First-principles data

Q: What does r2SCAN on r2SCAN+rVV10 geometries give for the reaction La-O + H2S → La-SH + H-O of one molecule with one La-O bond in La2Si2O7 in the amorphous state (one site picked for a low TS, d(La–O) = 2.41 Å, CN(attacked La) = 7 O, CN(leaving O) = 1 Si + 2 La, angles to the bond at O = 97°, 121°) (remark: barely checked against measurements; a learned potential made the glass; other bonds change too; probably about 0.2 eV too low, to judge by coupled cluster on molecules; the search is unsure in glasses with a metal; the attacked bond doesn't fully break)?
A: The transition-state energy (relative to the free gas and the empty glass) is -0.04 eV.

Q: What does ωB97M-V//r2SCAN+rVV10 give for the etch step *HfF4 + HCl(g) → *HfF4-Cl + H (on 1 O), where Cl is shared with Hf (HCl splitting its H-Cl bond) on a-HfO2 with 6.7 F/nm² (Hf site, CN = 7, starting bonds (Å): O 1.96/2.03/2.03, F 2.16/2.18/2.25/2.43, cell 1.19 nm²) (remark: not checked against measurements; a barrierless path may exist; a higher saddle may lie on the way; one patch of a glass that a learned potential made; one site of one small amorphous model; other bonds change too; the product isn't quite the equation's; the saddle covers only a later part of the step; the saddle covers only part of the step; the saddle may be that of another motion; the surface is metastable, as it has a lower form)?
A: The reverse barrier is 0.59 eV.